Computed values

- trigonal Se in P3221: DFT-LDA theoretical band gap 0.34 eV; vs experimental value: band gap = 1.74 eV (hexagonal, 300 K, direct)
- ordered Sn0.5Si0.5O2 in P21, P = 1.5 GPa: GGA-PBE hole conductivity effective mass (directional harmonic mean) 4.481 m₀